Compound, Space group, Case, Method, Remark, Result
InGaN2 (indium gallium nitride), #122, "(001) biaxial strain, ε = -1%", r2SCAN meta-GGA, -, volume 13 Å³/atom
Co3Pt6Cu2Ni intermetallic, #12, -, HSE06 hybrid DFT, -, formation energy -0.3 eV/atom
Cl3F, #36, -, PET-OMAD-S+D3(BJ) (machine-learned potential), without LO-TO splitting, highest zone-center phonon frequency 540 cm-1
Al3GaN3As, #8, at p = 6 GPa, DFT (PBEsol), -, volume 13 Å³/atom